First-principles data

At the r2SCAN level, CSi7 (Pmm2) (lattice fixed to that of Ge7C) shows a mean distance to the closest neighbouring atom of 2.223 Å and an average distance from the Si site to its first coordination shell of 2.364 Å.

According to GAM, Pb2ZnWO6 (lead zinc tungstate) (I4/m) has a calculated direct gap E_g,dir of 2.708 eV.

At the PET-OMat-S (machine-learned potential) level, Sc4TiMnPt6 (P-3m1) shows a G_H of 71.12 GPa, an E_VRH of 182.5 GPa, a stiffness matrix element C11 of 267.3 GPa, a stiffness matrix element C12 of 71.90 GPa, a stiffness matrix element C13 of 75.78 GPa and a stiffness matrix element C33 of 278.6 GPa.

At the PBE+U level, O12Sr4TlV3 (I4/mmm) shows a magnetic moment of 0.10 μB/atom.

According to LDA, CCuNTe (P63mc) has an effective mass of electrons of 0.68 mₑ.

According to LDA, MoNi3 (Pmmn) (+1.6% biaxial strain in the (001) plane) has a N(E) within ~0.2 eV of E_F of 0.839 states/eV per atom.

According to SevenNet-l3i5 (machine-learned potential), Al3HfNiPt2Zr2 (Cm) has a Debye temperature derived from elastic moduli of 200.2 K.

According to rMS-RPBEl, Fe2S2SeTe (Pm) has a formation energy from the elements of -0.22 eV atom⁻¹.

According to r2SCAN, AgSc2Zn (Pmma) (+1.5% biaxial strain parallel to (001)) has a V/N of 19.6 Å^3/atom.

According to r2SCAN, a 2D form of MoReS4 has a calculated bandgap of 0.00 eV.

At the PBEsol level, BaBiO3 (Fm-3m) shows a N(E) within ~0.2 eV of E_F of 0.153 states/eV per atom and a relative energy vs. the C2/m polymorph of 29.83 meV/atom.

At the r2SCAN level, MoO6V2 (P-31m) shows a lattice constant a of 4.861 Å, a c of 4.443 Å, a mass per unit volume of 5.366 g/cm³, a mean distance to the closest neighbouring atom of 1.955 Å, a shortest center-to-vertex distance in the Mo coordination polyhedron of 1.968 Å and a longest Mo bond length in the first coordination shell of 1.968 Å.